Calculated properties

1. gaseous Ga2(C5H10N)2H4 in the saturated vapor over solid Ga2(C5H10N)2H4 (C5H10N has SMILES C1CC[N-]CC1), molecular crystal, SG P21/c, 2 f.u./primitive cell: r2SCAN+rVV10//rev-vdW-DF2 (remark: the same calculation in rev-vdW-DF2 missed its lab check on differences between like compounds; melting and decomposition are ignored) mole fraction (at the temperature where the vapor pressure is 1 Torr) 1
2. gaseous Be(BH4)2 in the saturated vapor over solid Be(BH4)2, chain structure, space group I41cd, 8 formula units per primitive cell: PBE0-D4//rev-vdW-DF2 (remark: the same calculation in rev-vdW-DF2 missed its lab check on differences between like compounds; melting and decomposition are ignored) mole fraction (at the temperature where the vapor pressure is 1 Torr) 1
3. gaseous Al3(NMe2)3H6 in the saturated vapor over solid Al3(NMe2)3H6, molecular crystal, SG P21/c, 4 f.u./primitive cell: r2SCAN-D4//rev-vdW-DF2 (remark: the same calculation in rev-vdW-DF2 missed its lab check on differences between like compounds; melting and decomposition are ignored; this method overstates metal-organics' vapor pressures, on average over tenfold) mole fraction (at the temperature where the vapor pressure is 1 Torr) 1
4. gaseous Sn2Cl4 in the saturated vapor over solid SnCl2, chain structure, space group Pnma, 4 formula units per primitive cell: r2SCAN+rVV10//rev-vdW-DF2 (remark: the same calculation in rev-vdW-DF2 missed its lab check on differences between like compounds; melting and decomposition are ignored; the crystal's vibrations may need more k-points) mole fraction (at the temperature where the vapor pressure is 1 Torr) 0.28
5. gaseous Al(tmeda)H3 in the saturated vapor over solid Al(tmeda)H3, P21/c chain phase, primitive cell of 4 formula units: PBE0-D4//rev-vdW-DF2 (remark: the same calculation in rev-vdW-DF2 missed its lab check on differences between like compounds; melting and decomposition are ignored; this method overstates metal-organics' vapor pressures, on average over tenfold) mole fraction (at the temperature where the vapor pressure is 1 Torr) 1
6. gaseous TaI5 in the saturated vapor over solid Ta2I10, hypothetical P-1 molecular crystal with the packing of its Nb counterpart, primitive cell with Z = 1: PBE0-D4//rev-vdW-DF2 (remark: the same calculation in rev-vdW-DF2 missed its lab check on differences between like compounds; melting and decomposition are ignored; the crystal's vibrations may need more k-points) mole fraction (at the temperature where the vapor pressure is 1 Torr) 1
7. gaseous Sn2F4 in the saturated vapor over solid Sn2F4, molecules joined by long bonds, space group C2/c, 4 formula units per primitive cell: r2SCAN+rVV10//rev-vdW-DF2 (remark: the same calculation in rev-vdW-DF2 missed its lab check on differences between like compounds; melting and decomposition are ignored) mole fraction (at the temperature where the vapor pressure is 1 Torr) 0.63
8. gaseous Ga2(C2H4S2)2(Me)2 in the saturated vapor over solid Ga2(C2H4S2)2(Me)2 (C2H4S2 has SMILES [S-]CC[S-]), molecular crystal, SG P-1, 1 f.u./primitive cell: PBE0-D4//rev-vdW-DF2 (remark: the same calculation in rev-vdW-DF2 missed its lab check on differences between like compounds; melting and decomposition are ignored; this method overstates metal-organics' vapor pressures, on average over tenfold; a free molecule has an imaginary mode) mole fraction (at the temperature where the vapor pressure is 1 Torr) 0.91
9. gaseous CdC10H20N2S4 in the saturated vapor over solid Cd2(S2CNEt2)4, molecular crystal, SG P21/c, 2 f.u./primitive cell: rev-vdW-DF2 (remark: this method missed its lab check on differences between like compounds; melting and decomposition are ignored; this method overstates metal-organics' vapor pressures, on average over tenfold; this functional's sublimation energies depend on the pseudopotentials) mole fraction (at the temperature where the vapor pressure is 1 Torr) 1
10. gaseous ZnC7H16O in the saturated vapor over solid Zn4(OCH2tBu)4(Et)4, molecular crystal, space group P42/n, 2 formula units per primitive cell: r2SCAN+rVV10//rev-vdW-DF2 (remark: the same calculation in rev-vdW-DF2 missed its lab check on differences between like compounds; melting and decomposition are ignored; a very soft mode may overstate the entropy and pressure) mole fraction (at the temperature where the vapor pressure is 1 Torr) 0.29
11. gaseous Bi2I6 in the saturated vapor over solid BiI3, layer lattice, sp. gr. R-3, primitive-cell Z = 2: r2SCAN-D4//rev-vdW-DF2 (remark: the same calculation in rev-vdW-DF2 missed its lab check on differences between like compounds; melting and decomposition are ignored) mole fraction (at the temperature where the vapor pressure is 1 Torr) 1.2e-05
12. gaseous TaF5 in the saturated vapor over solid Ta4F20, molecular crystal, SG C2/m, 1 f.u./primitive cell: rev-vdW-DF2 (remark: this method missed its lab check on differences between like compounds; melting and decomposition are ignored; a very soft mode may overstate the entropy and pressure; this functional's sublimation energies depend on the pseudopotentials) mole fraction (at the temperature where the vapor pressure is 1 Torr) 0.014
13. gaseous GaC8ClH19N in the saturated vapor over solid Ga2(NEt2)2(tBu)2Cl2, molecular crystal, SG P-1, 1 f.u./primitive cell: rev-vdW-DF2 (remark: this method missed its lab check on differences between like compounds; melting and decomposition are ignored; this method overstates metal-organics' vapor pressures, on average over tenfold; a very soft mode may overstate the entropy and pressure; this functional's sublimation energies depend on the pseudopotentials) mole fraction (at the temperature where the vapor pressure is 1 Torr) 0.018
14. gaseous Zr2F8 in the saturated vapor over solid ZrF4, framework structure, space group P42/m, 8 formula units per primitive cell: r2SCAN-D4//rev-vdW-DF2 (remark: the same calculation in rev-vdW-DF2 missed its lab check on differences between like compounds; melting and decomposition are ignored) mole fraction (at the temperature where the vapor pressure is 1 Torr) 0.00057
15. gaseous GaC6H13O3 in the saturated vapor over solid Ga2(C4H7O3)2(Me)4 (C4H7O3 has SMILES COC(=O)C(C)[O-]), molecular crystal, SG P21/c, 2 f.u./primitive cell: PBE0-D4//rev-vdW-DF2 (remark: the same calculation in rev-vdW-DF2 missed its lab check on differences between like compounds; melting and decomposition are ignored; this method overstates metal-organics' vapor pressures, on average over tenfold) mole fraction (at the temperature where the vapor pressure is 1 Torr) 0.038
16. gaseous Zn2Cl4 in the saturated vapor over solid ZnCl2, framework structure, space group P21/c, 12 formula units per primitive cell: rev-vdW-DF2 (remark: this method missed its lab check on differences between like compounds; melting and decomposition are ignored; this functional's sublimation energies depend on the pseudopotentials) mole fraction (at the temperature where the vapor pressure is 1 Torr) 0.0028
17. gaseous Ga2(OtBu)6 in the saturated vapor over solid Ga2(OtBu)6, molecular crystal, space group P-1, 1 formula unit per primitive cell, hypothetical packing copied from the In analogue, an ordered model of a disordered crystal: PBE0-D4//rev-vdW-DF2 (remark: the same calculation in rev-vdW-DF2 missed its lab check on differences between like compounds; melting and decomposition are ignored; this method overstates metal-organics' vapor pressures, on average over tenfold) mole fraction (at the temperature where the vapor pressure is 1 Torr) 1
18. gaseous WCl4S in the saturated vapor over solid W4Cl16S4, molecular crystal, SG P21/c, 2 f.u./primitive cell: rev-vdW-DF2 (remark: this method missed its lab check on differences between like compounds; melting and decomposition are ignored; this functional's sublimation energies depend on the pseudopotentials) mole fraction (at the temperature where the vapor pressure is 1 Torr) 1
19. gaseous IrF5 in the saturated vapor over solid Ir4F20, molecular crystal, P21/c symmetry, primitive-cell Z = 2, hypothetical structure with the Rh analogue as template: rev-vdW-DF2 (remark: this method missed its lab check on differences between like compounds; melting and decomposition are ignored; the crystal's vibrations may need more k-points; this functional's sublimation energies depend on the pseudopotentials) mole fraction (at the temperature where the vapor pressure is 1 Torr) 9.3e-10
20. gaseous ZnC8H19NO in the saturated vapor over solid Zn2(C6H14NO)2(Et)2 (C6H14NO has SMILES CC([O-])CCN(C)C), molecular crystal, SG P-1, 2 f.u./primitive cell: rev-vdW-DF2 (remark: this method missed its lab check on differences between like compounds; melting and decomposition are ignored; this method overstates metal-organics' vapor pressures, on average over tenfold; the volume may be wrong, to judge by measurements; this functional's sublimation energies depend on the pseudopotentials) mole fraction (at the temperature where the vapor pressure is 1 Torr) 0.020
21. gaseous MgC11H21NO3 in the saturated vapor over solid Mg2(dmamp)2(acac)2, molecular crystal, SG P-1, 1 f.u./primitive cell: PBE0-D4//rev-vdW-DF2 (remark: the same calculation in rev-vdW-DF2 missed its lab check on differences between like compounds; melting and decomposition are ignored; this method overstates metal-organics' vapor pressures, on average over tenfold) mole fraction (at the temperature where the vapor pressure is 1 Torr) 2.5e-10
22. gaseous Ta4Cl16F4 in the saturated vapor over solid Ta4Cl16F4, molecular crystal, SG I-4, 1 f.u./primitive cell: PBE0-D4//rev-vdW-DF2 (remark: the same calculation in rev-vdW-DF2 missed its lab check on differences between like compounds; melting and decomposition are ignored) mole fraction (at the temperature where the vapor pressure is 1 Torr) 0.00021
23. gaseous Al2(C7H10F6NO2)2(Me)4 in the saturated vapor over solid Al2(C7H10F6NO2)2(Me)4 (C7H10F6NO2 has SMILES COCCNCC([O-])(C(F)(F)F)C(F)(F)F), molecular crystal, P21/c symmetry, primitive-cell Z = 2, hypothetical structure with the In analogue as template: r2SCAN+rVV10//rev-vdW-DF2 (remark: the same calculation in rev-vdW-DF2 missed its lab check on differences between like compounds; melting and decomposition are ignored) mole fraction (at the temperature where the vapor pressure is 1 Torr) 3.6e-08
24. gaseous Ga2(NMe2)4(Me)2 in the saturated vapor over solid Ga2(NMe2)4(Me)2, crystalline molecular solid, P21/c, 4 formula units per primitive unit cell, crystallographic disorder removed in the model: PBE0-D4//rev-vdW-DF2 (remark: the same calculation in rev-vdW-DF2 missed its lab check on differences between like compounds; melting and decomposition are ignored; this method overstates metal-organics' vapor pressures, on average over tenfold) mole fraction (at the temperature where the vapor pressure is 1 Torr) 1